First-principles data

- transition state of the gas-phase reaction Ru(C2H5)Cp(CO)2 + HOSiH2OSiH2OH → Ru(OSiH2OSiH2OH)Cp(CO)2 + C2H6, singlet path, step 1 of 2; path: proton relay through the neighboring OH; second reactant: a molecular model of a pair of neighbouring silanols; surface modeled: silica: ωB97X-D3(BJ) Ru-O bond distance (bond that forms during the reaction) 4.14 Å, Mayer bond order for the ruthenium–oxygen bond established in the course of the reaction 0.00, H-C bond distance (bond that forms during the reaction) 1.29 Å, Mayer bond order for the hydrogen–carbon bond established in the course of the reaction 0.47, H-O bond distance (bond that forms during the reaction) 1.74 Å, Mayer bond order for the hydrogen–oxygen bond established in the course of the reaction 0.11